{"formula": "Al3P2As", "sg": "Imm2", "xc": "PET-OMat-S (machine-learned potential)", "volume [Å³ per atom]": 21.7}